Q: What does HSE06-D3(BJ)//r2SCAN+rVV10 give for the reaction O-H* + O-SnBr3* → (O)2SnBr2* + HBr (later ligand exchange; following O-H* + SnBr4 → O-SnBr3* + HBr; the grafted Sn is bonded to one O of the surface) on a-SiO₂ with 4.1 OH/nm² (in-plane supercell area 1.45 nm²) (remark: r2SCAN+rVV10 missed its lab check on barriers; one patch of a glass that a learned potential made)?
A: The forward reaction barrier, Ea,fwd is 1.41 eV, the reverse barrier from the adsorbed products is 0.43 eV and the overall activation energy, largest rise from any state to a later one, with desorption included is 1.41 eV.

Q: What does r2SCAN+rVV10 give for the etch step (*N)2SiF2 + HF(g) + HF(g) → (*N)SiF3 + *NH + HF(g) (HF breaking the Si-N back bond, with a second HF as the proton's relay; once the site has reacted with 1 HF) on amorphous Si₃N₄ substrate covered with NH₂ at 4.3 per nm² and NH at 4.3 per nm² (reacting Si: initial d(Si-F) = 1.59, 1.61 Å, d(Si-N) = 1.73, 1.75 Å, 1.73 Å bond broken, 1.16 nm² supercell) (remark: this method missed its lab check on barriers; a higher saddle may lie on the way; a proton is already shared or passed in the adsorbed state; its edge-sharing tetrahedra may be unusually reactive; one patch of a glass that a learned potential made; one site of one small amorphous model; the surface is metastable, as it has a lower form)?
A: The Ea (from the adsorbed state) is 1.48 eV and the overall activation energy (maximum energy rise from any state to any later state, desorption included) is 1.48 eV.